When AlGaO3 (Cm) (2/2 SL) is calculated with DFT-PBEsol, the mean nearest-neighbour (NN) distance of aluminum for a coordination number of 4 is 1.775 Å and the mean nearest-neighbour (NN) distance of gallium for a coordination number of 4 is 1.845 Å.
We ran DFT-PBE on ordered Al0.25In0.5Ga0.25N (Cm) (1/1 SL) and found that its mean nearest-neighbour (NN) distance of aluminum for a coordination number of 4 is 1.950 Å and its mean nearest-neighbour (NN) distance of gallium for a coordination number of 4 is 2.002 Å.